Calculated properties

Within r²SCAN+U+rVV10, Cl6InK2V (P-1) is found to have a ΔE to next VB (same spin) of 0.15 eV. MnNpSe3Tl (P2_1/m) was studied in r²SCAN+rVV10, where its ΔE to next VB (same spin) equals 0.06 eV. CrCl2 (P21/c) was studied in r²SCAN+U, where its ΔE to next VB (same spin) equals 0.08 eV. Within DFT (r2SCAN), F7RhZn (Imma) is found to have a ΔE to next VB (same spin) of 0.00 eV. Ag2F8Mn (C2/m) was studied in r²SCAN+U, where its ΔE to next VB (same spin) equals 0.01 eV. Within DFT (r2SCAN), AgCaF4 (I4_1/a) is found to have a ΔE to next VB (same spin) of 0.56 eV. Cl6CrGeTl (P312) was studied in r²SCAN+U+rVV10, where its ΔE to next VB (same spin) equals 0.17 eV. Co3CuO16P4 (Pm) was studied in r²SCAN+U, where its ΔE to next VB (same spin) equals 0.04 eV. MnN4Pu2Sr (Cmcm) was studied in DFT (r2SCAN), where its ΔE to next VB (same spin) equals 0.00 eV. Ba2EuO6Pu (P2_1/c) was studied in DFT (r2SCAN), where its ΔE to next VB (same spin) equals 0.00 eV. Within r²SCAN+U+rVV10, Br6CdKV (C2/c) is found to have a ΔE to next VB (same spin) of 0.00 eV. Within DFT (r2SCAN), VCrAl (C2/m) is found to have a ΔE to next VB (same spin) of 0.00 eV.